Simulation summary

compound & system & theory & remark & core-level O 1s binding energy (from the vacuum level of the adsorbate-free surface, calibrated to one measured line) [eV] & core-level O 1s binding-energy shift (relative to the substrate's own line) [eV] \\
\hline
hydroxyl-covered monoclinic HfO2(-111) with OH densities of 2.3 nm⁻² (terminal) and 2.3 nm⁻² (bridging) & surface O atom (bonded to 2 H and Hf; donating an H bond to Cl; 0.1 Å above the adsorbate-free surface's top heavy atom) beside reacted GeCl4 (split into Cl3Ge (on Hf and O) and Cl (on Hf)), surface coverage 0.76 nm⁻² & PBEsol ΔSCF on r2SCAN+rVV10 geometries & its lab check passed, but had no case like this; other products may be lower & 538.69 & 3.35 \\